Simulation summary

formula, symmetry, case, theory, thermopower S with 1e+18 carriers/cm³ at 600 K [μV K⁻¹], thermopower S with 1e+19 carriers/cm³ at 600 K [μV K⁻¹], thermopower S with 1e+20 carriers/cm³ at 600 K [μV K⁻¹], thermopower S with 1e+21 carriers/cm³ at 600 K [μV K⁻¹]
Sr3SiO5, P4/ncc, positive charge carriers (holes), r²SCAN + spin-orbit coupling, 843, 644, 446, 247